TaNi9Ge2 (P4/mmm) by r2SCAN → hyperbolic window width 0.00 eV, absorptive part ε_2 of the interband dielectric function averaged from 800 to 2500 nm 52
MgNi4Si2 (I4/mcm) by r2SCAN → hyperbolic window width 0.00 eV, absorptive part ε_2 of the interband dielectric function averaged from 800 to 2500 nm 30
Hf5Co2Pt (I4/mcm) by r2SCAN → hyperbolic window width 0.00 eV, absorptive part ε_2 of the interband dielectric function averaged from 800 to 2500 nm 44
Y8PTe3Se3 (R-3m) by r2SCAN+rVV10 → hyperbolic window width 0.00 eV, absorptive part ε_2 of the interband dielectric function averaged from 800 to 2500 nm 28
Fe8As (I4/mmm) by r2SCAN → hyperbolic window width 0.00 eV, absorptive part ε_2 of the interband dielectric function averaged from 800 to 2500 nm 48
SrAu2Zn4 (P42/mnm) by r2SCAN → hyperbolic window width 0.00 eV, absorptive part ε_2 of the interband dielectric function averaged from 800 to 2500 nm 41
Fe2Ge (P-3m1) by r2SCAN → hyperbolic window width 0.00 eV, absorptive part ε_2 of the interband dielectric function averaged from 800 to 2500 nm 31
Rb2Pb2PaS6 (C2/m) by r2SCAN+rVV10 → hyperbolic window width 0.52 eV, absorptive part ε_2 of the interband dielectric function averaged from 800 to 2500 nm 1.5
BaMgRuGa2 (P4/mmm) by r2SCAN → hyperbolic window width 0.00 eV, absorptive part ε_2 of the interband dielectric function averaged from 800 to 2500 nm 2.8
Cu15Ga (P4/mmm) by r2SCAN → hyperbolic window width 0.00 eV, absorptive part ε_2 of the interband dielectric function averaged from 800 to 2500 nm 17
Y2AgGa9 (P4/mmm) by r2SCAN → hyperbolic window width 0.00 eV, absorptive part ε_2 of the interband dielectric function averaged from 800 to 2500 nm 66
CaPdCuAs2 (I-4m2) by r2SCAN → hyperbolic window width 0.18 eV, absorptive part ε_2 of the interband dielectric function averaged from 800 to 2500 nm 16